Calculated properties

r2SCAN+rVV10 gives trigonal RaPbSn in P-3m1 a mass per unit volume of 7.94 g cm⁻³, a formation energy ΔEcp relative to the most competing phases of 10 meV per atom, an atomisation energy per atom of 3.34 eV per atom and an electronic DOS g(EF) of 0.02 per eV per atom.

a learned potential, Reuss's bound at 300 K, on a structure that the potential relaxed and DFT didn't gives monoclinic Li7Cr2O6F3 in C2/m a MLFF Reuss bound on the bulk modulus at T = 300 K of 93.2 GPa.

PBEsol, quasi-harmonic to first order gives cubic TaTc in Pm-3m a PBEsol coefficient of linear thermal expansion (CLTE) at 300 K, averaged over the three axes of 4.9 ×10⁻⁶ K⁻¹, an average αL (PBEsol, 300–1000 K) of 5.2 ×10⁻⁶ K⁻¹ and a Grüneisen γ (PBEsol, 300 K) of 1.64.

r2SCAN gives CaPd2Si2 in I4/mmm a photon-energy span of the hyperbolic band of 0.00 eV, a lightness L* of 81, a minimum ħω_p over polarizations of 5.19 eV, a quasi-static Q_LSPR (−ε1/ε2) at 633 nm of 0.92, a spectral reflectance at 633 nm of 67 % and a visible light transmittance of a film 10 nm thick of 44 %.

full matrix elements in PBEsol, on HSE06's bands gives 3C-GaP (carriers: holes) a hole mobility μh (full matrix elements) of 270 cm²/(V s).

optB86b-vdW gives GeAs2Te4 in R-3m an enthalpy of formation of -0.03 eV per atom.

HSE06 predicts that monoclinic In2Se2S in Cc has a calculated band gap of 1.94 eV.

time-dependent LDA gives NaEuCl4 in P-1 an energy of the dominant peak in the electron energy-loss spectrum from time-dependent DFT of 19.4 eV.

Boltzmann equation in r2SCAN gives tetragonal CuInGe2P4 in I-4 (temperature: 300) a κl,avg at T = 300 K (r²SCAN) of 25.7 W/m·K.

r2SCAN predicts that rhombohedral Cs4GeBr3Cl3 in R3c has an enthalpy of formation of -1.79 eV per atom.

r2SCAN+rVV10 gives K2AgAsCl6 in I4/m an effective hole mass mh* along the direction of largest mass of 0.80 mₑ, an energy separation to the next band at the valence band maximum of 0.94 eV, a minimum interband spacing to the next-higher band over near-edge electron states of 1.46 eV, a smallest energy separation to the next band among states near the valence band maximum of 0.83 eV, a highest conduction- or valence-band effective mass m* in any direction of 0.80 mₑ and a heavier of the conduction- and valence-band DOS masses of 1.35 mₑ.

r2SCAN, for the best-conducting or the mean polarisation predicts that L12 TiPt3 (remark: above a zero of ε1 at 0.38 eV that is too damped to count) has an energy of the lowest-lying plasmon mode for the most conducting or the mean polarization of 21.89 eV.